According to HISS, Au4Ba2LiMgZn4 in C2/m has a calculated band gap of 0.0 eV.
According to PET-MAD-S 1.6+D3(BJ) (machine-learned potential), AgBiCl6Li2 in R3 has an elastic constant C44 of 10.77 GPa, a Poisson's ratio (Hill average) of 0.325, a longitudinal speed of sound in a polycrystal of 3.283 km/s, a transverse speed of sound in a polycrystal of 1.671 km/s and an elastic Debye temperature of 197.4 K.